Crystal, Space group, System, Theory, Result
L12 Fe3Pt, Pm-3m, +1% biaxial strain in the (111) plane, DFT (PBEsol), theoretical bandgap energy 0.0 eV
InB4N2Sb3, "R3m, No. 160", -, BEEF-vdW, formation energy from the elements 0.7 eV atom⁻¹
Sr2FeTaO6, "P4/mmm, No. 123", "(001) biaxial strain, ε = +1%", DFT (r2SCAN), density of states within about 0.2 eV of the Fermi energy 0.131 states/eV per atom; spin polarization near EF -64.11 %; largest atomic spin magnetic moment 4.020 Bohr magnetons; E(ε) − E(0) 2.776 meV atom⁻¹; mean biaxial stress (tension positive) 3.583 GPa
Co2Pd2Cu3, "Imm2, No. 44", -, DFT (LDA), net magnetization 0.6 Bohr magnetons per atom
Ca3Al3Sn2VO14, P321, -, optPBE-vdW, theoretical smallest direct gap 1.663 eV
FeAlGe, I4mm, -, DFT (PBEsol), formation energy from the elements -0.2 eV atom⁻¹
NiRu, Pm-3m, on the lattice of NiCu, DFT (LDA), net magnetization 0.0 Bohr magnetons per atom
Ca2MgSi2Se7, "P-421m, No. 113", -, SevenNet-l3i5 (machine-learned potential), formation energy from the elements -1.1 eV atom⁻¹
ScIn3AlN5, R3m, -, r²SCAN+D3(BJ)-ATM, electron effective mass 0.16 m₀
Cu3Mo13, Amm2, -, DFT (PBEsol), mean atomic volume 15 Å³/atom
BaMoSe3, Pm-3m, -, DFT (PBEsol), density of states within about 0.2 eV of the Fermi energy 0.690 states/eV per atom
ThSi2-type yttrium disilicide, -, "biaxially strained by +3.6% in the (001) plane, cell otherwise fixed", DFT (PBEsol), density of states within about 0.2 eV of the Fermi energy 0.458 states/eV per atom; E(ε) − E(0) 27.38 meV atom⁻¹; mean biaxial stress (tension positive) 6.043 GPa